DFT results

## RuFe (Cm, no. 8), +1% biaxial (001) strain at constant perpendicular cell length
PBE+rVV10L results
remark: doubtful
electronic DOS in a window of about ±0.2 eV centered on the Fermi energy: 1.495 states/eV per atom

## B2 LaMg
DFT-r2SCAN results
electronic DOS in a window of about ±0.2 eV centered on the Fermi energy: 1.034 states/eV per atom
avg. Fermi velocity v_F: 3.515 10⁵ m/s

## TaW4Nb3 (Cmmm, no. 65)
WC results
electronic DOS in a window of about ±0.2 eV centered on the Fermi energy: 0.684 states/eV per atom

## Ta2Nb2C2TeS (Pmm2), +3% uniaxial strain along [010]
RPBE results
electronic DOS in a window of about ±0.2 eV centered on the Fermi energy: 0.381 states/eV per atom
σ_uniaxial (tensile > 0): 8.203 GPa

## SnGe2Si5 (P3m1, no. 156), under biaxial strain of +1.6% in the (0001) plane
PBEsol+SOC results
electronic DOS in a window of about ±0.2 eV centered on the Fermi energy: 0.103 states/eV per atom

## TiNbSiGe (Pmmm, no. 47)
DFT-PBEsol results
electronic DOS in a window of about ±0.2 eV centered on the Fermi energy: 0.555 states/eV per atom

## Mn2ZnAl (P4/mmm, no. 123)
DFT-PBE results
electronic DOS in a window of about ±0.2 eV centered on the Fermi energy: 0.682 states/eV per atom
avg. Fermi velocity v_F: 3.718 10⁵ m/s
spin polarization near the Fermi level: -47.48 %
maximum spin magnetic moment on a single atom: 2.548 Bohr magnetons

## HfZr3Si4 (Pm, no. 6)
DFT-PBEsol results
electronic DOS in a window of about ±0.2 eV centered on the Fermi energy: 0.263 states/eV per atom

## ReSeTe, 2D sheet
DFT-r2SCAN results
electronic DOS in a window of about ±0.2 eV centered on the Fermi energy: 0.738 states/eV per atom

## NbRuO4 (Cmmm, no. 65)
DFT-PBEsol results
electronic DOS in a window of about ±0.2 eV centered on the Fermi energy: 0.690 states/eV per atom

## Li2TaOsO6 (R3), -2.4% biaxial strain in the (0001) plane
DFT-PBE results
electronic DOS in a window of about ±0.2 eV centered on the Fermi energy: 0.250 states/eV per atom
spin polarization near the Fermi level: 30.71 %
maximum spin magnetic moment on a single atom: 1.842 Bohr magnetons
elastic strain energy: 9.281 meV/atom
average in-plane stress (σ_xx + σ_yy)/2 (tensile > 0): -5.652 GPa

## TaVSe5 (Pm, no. 6)
DFT-PBE results
electronic DOS in a window of about ±0.2 eV centered on the Fermi energy: 0.696 states/eV per atom
spin polarization near the Fermi level: 39.22 %
maximum spin magnetic moment on a single atom: 1.048 Bohr magnetons

## NiAgPt2 (P4/mmm, no. 123)
DFT-PBE results
electronic DOS in a window of about ±0.2 eV centered on the Fermi energy: 0.988 states/eV per atom
avg. Fermi velocity v_F: 3.566 10⁵ m/s
spin polarization near the Fermi level: -27.13 %
maximum spin magnetic moment on a single atom: 0.679 Bohr magnetons
directionally averaged bare plasma frequency: 5.918 eV
bare in-plane plasma frequency ω_p,ab: 6.225 eV

## TaGe (F-43m, no. 216)
DFT-r2SCAN results
electronic DOS in a window of about ±0.2 eV centered on the Fermi energy: 0.684 states/eV per atom
avg. Fermi velocity v_F: 4.372 10⁵ m/s
second-order elastic constant C11: 111.4 GPa
second-order elastic constant C12: 89.78 GPa
second-order elastic constant C44: -6.45 GPa

## TiGeSi (Fdd2, no. 43), external pressure of 4.5 GPa
r2SCAN+rVV10 results
electronic DOS in a window of about ±0.2 eV centered on the Fermi energy: 0.337 states/eV per atom

## BiRuO3 (P4mm)
r2SCAN+rVV10 results
electronic DOS in a window of about ±0.2 eV centered on the Fermi energy: 0.453 states/eV per atom

## zinc-blende FeN (F-43m), +0.8% uniaxial strain along [110]
DFT-PBE results
electronic DOS in a window of about ±0.2 eV centered on the Fermi energy: 0.654 states/eV per atom
avg. Fermi velocity v_F: 3.648 10⁵ m/s
elastic strain energy: 0.419 meV/atom
σ_uniaxial (tensile > 0): 1.894 GPa

## Ta2MnFe (P4/mmm, no. 123)
WC results
electronic DOS in a window of about ±0.2 eV centered on the Fermi energy: 0.665 states/eV per atom
spin polarization near the Fermi level: 57.85 %
maximum spin magnetic moment on a single atom: 1.022 Bohr magnetons

## delta2-MoN, under biaxial strain of +0.75% in the (0001) plane
WC results
electronic DOS in a window of about ±0.2 eV centered on the Fermi energy: 0.459 states/eV per atom
avg. Fermi velocity v_F: 6.991 10⁵ m/s

## LaZnSbS (P4/nmm, no. 129)
DFT-PBEsol results
electronic DOS in a window of about ±0.2 eV centered on the Fermi energy: 0.136 states/eV per atom

## PtCd2Zn (P4/mmm), +2% uniaxial strain along [001]
DFT (LDA) results
electronic DOS in a window of about ±0.2 eV centered on the Fermi energy: 0.338 states/eV per atom
avg. Fermi velocity v_F: 9.688 10⁵ m/s
σ_uniaxial (tensile > 0): 1.029 GPa

## La2TiMnO6 (Fm-3m, no. 225)
DFT-PBE results
electronic DOS in a window of about ±0.2 eV centered on the Fermi energy: 0.281 states/eV per atom
spin polarization near the Fermi level: -90.67 %
maximum spin magnetic moment on a single atom: 1.480 Bohr magnetons

## HfRuSi (F-43m, no. 216)
DFT-r2SCAN results
electronic DOS in a window of about ±0.2 eV centered on the Fermi energy: 1.183 states/eV per atom
avg. Fermi velocity v_F: 3.303 10⁵ m/s

## fluorite-type CoSi2 (Fm-3m, no. 225), +2% biaxial (001) strain at constant perpendicular cell length
DFT-PBE results
electronic DOS in a window of about ±0.2 eV centered on the Fermi energy: 0.358 states/eV per atom
avg. Fermi velocity v_F: 7.232 10⁵ m/s